Computed values

| Formula | Case | Theory | Remark | Change in adsorption energy from the clean surface (positive if weaker) [eV] |
|---|---|---|---|---|
| HBr adsorbed on Mo(110) precovered with 8.0 N per nm² | 1.12 nm² cell | r²SCAN+rVV10//rev-vdW-DF2 | the same calculation in rev-vdW-DF2 missed its lab check on clean surfaces; it binds differently on the clean surface | 0.22 |
| N adatom on Ru(0001) at an initial EtCp coverage of 1.9 nm⁻² | surface cell area 1.59 nm² | RPBE//rev-vdW-DF2 | the same calculation in rev-vdW-DF2 missed its lab check on clean surfaces; the clean surface's cell may differ in width | -0.08 |